According to PET-OMat-S (machine-learned potential), rhombohedral Sr₈InN₄ (R3̄m) has a volume of 32 Å³/atom. At the SCAN+rVV10 level, trigonal Sr₃Sc₂TiO₉ (P3̄m1) shows a density of states within about 0.4 eV of the Fermi level of 0.661 states/eV per atom. According to DFT-r2SCAN, tetragonal AlGaS₂Te (P4₃) (remark: doubtful) has an electron effective mass of 0.54 m_e. According to MACE-MPA-0 (machine-learned potential), rhombohedral Ca₄RuO₆ (R3̄c) (-2.4% strain applied along the [0001] axis) has a volume of 13 Å³/atom. At the MACE-MPA-0+D3(BJ) (machine-learned potential) level, triclinic YBrClI (P1̄) (uniaxial ε_[010] = +1%, ε_⊥ = 0) shows an energy relative to the unstrained cell of 0.653 meV/atom and a uniaxial stress, positive in tension of 0.673 GPa. According to DFT-r2SCAN, CdHg2S3 (Cc) has an onset of strong absorption (10 per μm) of 2.101 eV, a reflectance at 589 nm of 24.07 %, a refractive index at 589 nm of 2.837, an extinction coefficient at 589 nm of 0.471, a refractive index at 193 nm of 2.095 and an extinction coefficient at 193 nm of 1.673. According to PET-OMat-S (machine-learned potential), cubic W₃Pt (Pm3̄n) has a longitudinal speed of sound in a polycrystal of 4.420 km/s, a transverse speed of sound in a polycrystal of 1.923 km/s and an elastic Debye temperature of 256.5 K. At the HSE06+D3(BJ) level, orthorhombic CH₃SiNO (Pnma) (under 4 GPa pressure) (remark: without LO-TO splitting) shows a highest zone-center phonon of 2414 cm-1.